[r2SCAN] Ca3Cu6Zn2 (Im-3m): electrons per atom (filled shells, Cu 3d) = 9.8, band centre from the Fermi level (filled shells, Cu 3d) = -3.16 eV, electrons per atom (filled shells, Zn 3d) = 10, band centre from the Fermi level (filled shells, Zn 3d) = -7.51 eV
[r2SCAN+U] Ba3Cr2SbO9 (Ama2): electrons per atom (filled shells, Ba 5p) = 5.9, band centre from the valence band top (filled shells, Ba 5p) = -11.17 eV, electrons per atom (filled shells, Cr 3d) = 4.1, band centre from the valence band top (filled shells, Cr 3d) = -2.70 eV, electrons per atom (filled shells, Sb 5s) = 0.6, band centre from the valence band top (filled shells, Sb 5s) = -8.87 eV
[r2SCAN] Ca2CrPt4Ge3 (P-4m2): volume = 18.5 Å³/atom
[r2SCAN+U shifted to the HSE06 gap] BaCoTeO5 (C2/c): onset of direct absorption at 1 per μm = 3.46 eV, computed onset above band gap = 0.69 eV, onset of direct absorption at 10 per μm = 4.17 eV, direct absorption at 589 nm = 0.00 per μm, efficiency of an ideal solar cell 0.5 μm thick by direct absorption = 1.8 %
[r2SCAN] YTiCo (P4/nmm): absorption of a small sphere in water (400 to 700 nm) = 12 μm²/μm³, absorption of a small sphere in water (700 to 1350 nm) = 5.1 μm²/μm³
[r2SCAN] Hf2TiAs3 (P-3m1): volume = 19.1 Å³/atom
[r2SCAN] Zr6CoAu2 (P-62m): colour CIELAB (L*) = 80, colour CIELAB (a*) = 0.00, colour CIELAB (b*) = 3, colour CIELAB (C*) = 3
[r2SCAN+rVV10] Y2InAs (Cmcm): mean interband ε2 from 800 to 2500 nm = 8.9
[r2SCAN+rVV10] LuSbI6 (C2): energy above hull = 3 meV/atom, cohesive energy = 2.96 eV/atom, density = 5.31 g/cm³, formation energy with spin-orbit coupling = -0.932 eV/atom
[r2SCAN] LaNiPdP2 (P4/nmm): states at the Fermi level = 0.36 per eV per atom
[r2SCAN] Sc3ZrTi2N6 (C2/m): interband ε2 (3 eV) = 3.1, interband ε2 (5 eV) = 6.1
[r2SCAN] Y2ZrPd5Al2 (P4/mbm): mean Bader basin volume (Y) = 15.4 Å³, mean Bader basin volume (Zr) = 14.2 Å³, mean Bader basin volume (Pd) = 24.3 Å³, mean Bader basin volume (Al) = 8.5 Å³
[r2SCAN] Li2HfSe3 (C2/m): electron mass (along b) = 0.40 m_e, electron mass (at 6° from [101]) = 0.46 m_e, electron mass (at 5° from [10−1]) = 1.5 m_e
[r2SCAN] Ca3Fe6Sn2O16 (Pm): Curie Weiss temperature = -480 K
[r2SCAN] calcium indium sulfide (P4_122): energy of formation = -1.22 eV/atom
[r2SCAN] HfZr2Rh (P4/mmm): nearest neighbours (Zr–Rh) = 2.84 Å, nearest neighbours (Hf–Zr) = 3.11 Å